Calculated properties

Q: What does DD-PBE0 on HSE06 geometries give for the Mg$_\text{Hf}$-Sc$_\text{Hf}$ associate in o-HfO$_{2}$ [Pca2$_{1}$] (charge 0, spin 1/2, about C1 symmetry, nucleus: O with 3 Hf at 2.05 to 2.26 Å, 2.48 Å from the atom with the most spin) (remark: a lower, rearranged state exists; the electron may be partly the host's own; the sign means little, as η is near 1)?
A: The e²qQ/h for ¹⁷O is 2.28 MHz.

Q: What does HSE06 hybrid DFT give for interstitial H near the HfO$_{2}$/GaN(0001) interface (1.2 Å into the GaN from interface 1, the Ga face, (0001), of GaN against HfO2, bonded to 1 N at charge +1, bonded to 1 Ga + 1 Hf at charge -1) (remark: one site in one model; includes a wider rearrangement of the stack; the H stays a proton, with its electrons on the stack's own atoms; its depth differs with its charge; this method missed its lab check)?
A: The disproportionation energy U_eff for 2 D^q → D^(q+1) + D^(q−1), q = 0 is -1.53 eV.

Q: What does HISS give for the Vac$_\text{Si}$-O$_\text{i}$ associate in zinc blende SiGe (ordered compound, not a random alloy, M$_{tot}$(q = -1) = 1 μB, M$_{tot}$(q = -2) = 0 μB) (remark: the same atoms are lower as another defect; such barriers missed their lab check, and real ones can be far lower)?
A: The classical electron-capture energy barrier from the crossing of the configuration-coordinate curves, initial charge -1 is 0.01 eV, the nonradiative electron capture barrier in the Marcus approximation, charge state -1 before capture is 0.01 eV and the Marcus barrier for hole capture in charge state -2 is 1.34 eV.

Q: What does r2SCAN+rVV10 give for the reaction SnH2* → SnH* + H* (decomposition of an adsorbed fragment; the group's H moves to a surface Ge atom that is two bonds from its site) bridging the two atoms of one dimer (Ge and Ge) on otherwise clean Ge(001)-2×1 (2.56 nm² cell) (remark: not checked against measurements)?
A: The Δ$_{r}$E is -0.98 eV.

Q: What does DD-r2SCAN give for Ge on Zn's site in zinc-blende ZnS [F-43m] (net spin 0 μB at charge +2 and 1 μB at charge +1) (remark: such values missed their lab check)?
A: The vertical emission energy for radiative electron capture at charge state +2 is 1.17 eV, the vertical optical transition energy for electron ionization at q = +1 is 2.90 eV, the vertical emission energy for radiative capture of a hole by the defect in charge state +1 is 1.04 eV and the vertical valence-band-to-defect transition energy, initial charge +2 is 2.77 eV.

Task: estimate the rev-vdW-DF2 on r2SCAN+rVV10 geometries result for the reaction Si-O + CH3OH → Si-OCH3 + H-O of one molecule with one Si-O bond in borophosphosilicate glass (BPSG) with 3 B and 2 P atoms per 14 Si atoms (Si$_{28}$B$_{6}$P$_{4}$O$_{75}$ cell) (on average for 3 bonds taken as representative) (remark: the same calculation in r2SCAN+rVV10 missed its lab check on reaction energies; the glass is a bond-switching model).
Answer: reaction energy ΔE referenced to the isolated molecule and the bare glass, negative if favorable 0.50 eV

Task: estimate the optB88-vdW//rev-vdW-DF2 result for the reaction TiCl4(g) + 5/2 SiH3N(CH3)2(g) → TiSi2(s) + 5/2 CH3NCH2(g) + 1/2 SiCl2(g) + 7/2 H2(g) + 3 HCl(g) (remark: this method missed its lab check, putting depositions too far uphill).
Answer: ΔE$_{rxn}$ (electronic) 6.92 eV, reaction Gibbs energy at 200 °C with all gaseous species at partial pressures of 1 bar 2.74 eV, reaction Gibbs energy at 300 °C with all gaseous species at partial pressures of 1 bar 2.00 eV and reaction Gibbs energy at 400 °C with all gaseous species at partial pressures of 1 bar 1.24 eV

Task: estimate the HSE06 hybrid DFT result for a Ge atom (bonded to 1 H at 1.68 Å, 2 Si at 2.35 to 2.36 Å and 1 Ge at 2.41 Å; bonded to the added H; 7.4 Å into the Si0.75Ge0.25 from the interface) at interstitial H (charge +1; 8.1 Å into the Si0.75Ge0.25 from the interface) in a stack of SiO$_{2}$ on Si$_{0.75}$Ge$_{0.25}$(001) biaxially strained to the Si lattice constant (remark: one small model of the interface; the alloy is an ordered stand-in).
Answer: ground-state intrinsic atomic orbital (IAO) charge on the germanium atom 0.16 e

Task: estimate the r2SCAN+rVV10 result for a surface Al atom (bonded to 3 O, and to C of the adsorbate; 0.1 Å below the adsorbate-free surface's top heavy atom) beside intact adsorbed GaMe3 on bare a-Al$_{2}$O$_{3}$ surface (at a coverage of 0.90/nm²) (remark: one small patch, and a learned potential made the glass; partly dissociated, with a bond stretched by over 18%; at best metastable, as a reacted form is lower).
Answer: shortest Al–O bond 1.71 Å, d$_{max}$(Al–O) 1.80 Å and substrate–adsorbate bond distance d(Al–C) 2.03 Å

Task: estimate the GGA-PBEsol result for an α-In2Se3-type monolayer of Al2Se3 in its polar form (lower metal fourfold and upper metal sixfold coordinated, perpendicular applied field D/ε0, positive when pointing up, clamped-ion) (remark: not checked against measurements).
Answer: calculated band gap under an applied electric field of 2 V/nm 1.485 eV

Q: What does HSE06-D3(BJ)//r2SCAN+rVV10 with a ωB97M-V cluster correction give for the etch step (*O)3SiCl + HF(g) + H2O(g) → (*O)2SiClF + *OH + H2O(g) (HF breaking the Si-O back bond, with H2O as the proton's relay) on SiO$_{2}$(101) (α-cristobalite, 4.9 Cl/nm²) (1.63 nm² surface cell) (remark: r2SCAN+rVV10 missed its lab check on barriers; a better way to the gas may need less)?
A: The overall activation energy (maximum energy rise from any state to any later state, desorption included) is 1.32 eV.

Task: estimate the optB88-vdW//rev-vdW-DF2 result for dissociation of adsorbed N$_{2}$H$_{4}$ into 2 adsorbed NH$_{2}$ on Ru(0001) at a Cl precoverage of 5.9 nm⁻² (surface cell area 1.02 nm²) (remark: not checked against measurements).
Answer: energy of reaction with all species adsorbed separately -1.13 eV

Task: estimate the ωB97M-V with measured sublimation enthalpies result for W(C$_{6}$H$_{6}$)$_{2}$(g) + 3 NH$_{3}$(g) = W(s) + (9/2) C$_{2}$H$_{4}$(g) + 3 HCN(g) (remark: this method missed its lab check).
Answer: reaction enthalpy at 298 K 3.72 eV

Task: estimate the r2SCAN+rVV10 result for Ba-substituted polar orthorhombic Hf$_{0.5}$Zr$_{0.5}$O$_{2}$ with Ba on 3.12% of cation sites and 1.56% of the O sites vacant to compensate it (on a (111) polar-phase template at -3% epitaxial strain, in its own energetically favored orientation, one Zr$_{16}$Hf$_{15}$BaO$_{63}$ quasirandom configuration).
Answer: ECN of Ba 6.9, average length of bonds to Ba 2.570 Å, ECN of Hf 6.6, average length of bonds to Hf 2.106 Å, ECN of Zr 6.6 and average length of bonds to Zr 2.123 Å

Q: What does PBE0-D3(BJ)/SMD//B3LYP-D4 give for the aqueous cleavage of the Al-N bond of Al(OH)F(H2O)-NHAl(OH)2(H2O) (a cluster model of AlN) by water (3 further explicit waters, in pure water, hydrolysis) (remark: this method missed its lab check; the metal has fewer neighbors than in many solids, so may react far more easily than its film; the metal may hold too few waters; ωB97M-V's barriers on metals are below measured ones; forms with a further bridge, which can be much lower, were left out)?
A: The Gibbs energy of activation at 25 °C taken as the largest increase from the reactants or any preceding minimum is 48.3 kJ mol⁻¹ and the log10(k$_{Eyring}$/s⁻¹) per bond at 25 °C in pure water is 4.3.

Task: estimate the r2SCAN-D4/SMD//B3LYP-D4 result for the Si-O hydrolysis step in acidic wet etching of SiO$_{2}$ (modeled by the Si(OH)$_{2}$F-OSi(OH)$_{3}$ cluster) with aqueous H$_{3}$O⁺ (associative pathway, 4 additional explicit waters, etchant concentration 1 mol/L) (remark: this method missed its lab check; probably too high, as the hydronium must stay beside the bond).
Answer: Gibbs energy of activation at 25 °C taken as the largest increase from the reactants or any preceding minimum 60.2 kJ mol⁻¹ and lg(k/s⁻¹) per bond from Eyring theory at 25 °C and c(etchant) = 1 mol/L 2.3

Q: What does r2SCAN+rVV10//rev-vdW-DF2 give for SiH(CH$_{3}$)$_{3}$(ads) → SiH(CH$_{3}$)$_{2}$(ads) + CH$_{3}$(ads) on Br-covered Mo(110), initial Br coverage 5.3 atoms nm⁻² (surface cell area 1.12 nm²) (remark: the same calculation in rev-vdW-DF2 missed its lab check on clean surfaces' barriers; the layer rearranges into a higher form than its reference, and a lower one may exist; any barrier to entering the layer is left out; only an estimate, as no saddle converged)?
A: The transition-state energy referenced to the vapor-phase reactant is 0.06 eV.

Q: What does optB86b-vdW on r2SCAN geometries give for Cr impurity in ZrSi$_{2}$ [Cmcm] (chemical potentials bounded by the elemental phases or spontaneous vacancy formation, competing compounds not considered) (remark: the same calculation in r2SCAN missed its lab check; may not be converged with the cell's size; this route is in doubt)?
A: The Zr-rich equilibrium activation enthalpy of diffusion via V_Zr, with its most stable site as the zero of energy is 9.84 eV and the equilibrium E$_{a}$ for Zr-vacancy-assisted diffusion from the ground-state site, Si-rich is 5.82 eV.

Q: What does r2SCAN+rVV10 give for Fe_5/GaN(10$\bar{1}$0) (clean surface) (most stable flat-lying geometry)?
A: The d$_{min}$(Fe-Fe) in the cluster is 2.30 Å, the distance to the nearest surface N atom is 1.89 Å, the Σq_Bader over the cluster atoms is 1.45 e, the net spin magnetisation of the cluster by Hirshfeld partitioning is 16.4 μB and the cluster adhesion energy referenced to the unrelaxed gas-phase cluster in its supported shape (positive means bound) is 10.03 eV.

Q: What does r2SCAN meta-GGA give for Mg substituting for Al at the (112)[1-10] symmetric tilt grain boundary in θ-CuAl2 (1.21 solute atoms per nm²) (remark: not checked against measurements; may include another fault beside the boundary; a lower structure may exist)?
A: The E$_{seg}$ (best site, relative to the matching site in bulk CuAl$_{2}$, negative if bound) is -0.37 eV.

Task: estimate the r2SCAN ΔSCF on r2SCAN+rVV10 geometries result for an O atom (bonded to C, and to Ta of the surface) of intact adsorbed acetone on uncovered, distorted (100) face of TaN in its cubic phase (at a coverage of 0.65/nm²) (remark: not checked against measurements; the thin slab distorts; the surface is metastable, as it has a lower form; the slab is probably too thin, so it may be 0.4 eV off).
Answer: core-level O 1s binding-energy shift (relative to O bonded to C in gaseous acetone, after adding the adsorbate-free surface's work function) -3.84 eV, initial-state part of the O 1s shift (relative to O bonded to C in gaseous acetone, after adding the adsorbate-free surface's work function) -0.21 eV and final-state (screening) part of the O 1s shift (relative to O bonded to C in gaseous acetone, after adding the adsorbate-free surface's work function) -3.63 eV

Q: What does HSE06 on r2SCAN geometries give for an H on metal at interstitial H (charge -1) in non-crystalline In–Ga–Zn oxide with [In]:[Ga]:[Zn] = 2:1:3 (remark: such values missed their lab check, which had only other elements; a learned potential made the glass; some sites aren't minima in HSE06; some sites include a lasting rearrangement of the glass; most sites probably have a lower form)?
A: The absolute ²H quadrupole coupling constant C_Q, averaged over 28 sites is 0.064 MHz, the ²H C_Q magnitude (min. of 28 sites) is 0.027 MHz, the max abs(C_Q) for ²H over 28 sites is 0.095 MHz, the 1σ scatter of absolute ²H C_Q values over 28 sites is 0.018 MHz, the mean ²H abs(C_Q), 3 sites bonded to 1 Ga and 1 Zn is 0.071 MHz and the site-averaged ²H quadrupolar coupling magnitude abs(C_Q) over 4 sites bonded to 1 In is 0.051 MHz.

Task: estimate the LAK on r2SCAN geometries result for an O atom (bonded to 1 In and 2 Ga; 3.08 Å from the defect) at interstitial H (charge -1; as H on metal; nearest metals In at 1.9 Å, In at 2.0 Å, Ga at 2.7 Å, In at 3.2 Å and In at 3.2 Å) in amorphous indium-gallium oxide (3:1 In:Ga) (remark: such values missed their lab check; a learned potential made the glass; usually not the lowest form at this charge; includes a lasting rearrangement of the glass; the sign means little, as η is near 1).
Answer: oxygen-17 quadrupolar coupling C_Q -4.32 MHz

Task: estimate the PBEsol ΔSCF on r2SCAN+rVV10 geometries result for a surface O atom (bonded to 2 Ga, and to B of the adsorbate; 0.9 Å above the adsorbate-free surface's top heavy atom) beside reacted B2H6 (split into B2H5 (on O) and H (on Ga)) on clean β-Ga$_{2}$O$_{3}$(010) slab (at a coverage of 0.73/nm²) (remark: its lab check passed, but had no case like this; the surface is metastable, as it has a lower form; other products may be lower).
Answer: O 1s binding energy (referenced to the vacuum level of the adsorbate-free surface, calibrated to one measured line) 537.98 eV and binding energy offset of the oxygen 1s photoemission peak from the substrate's own peak 1.55 eV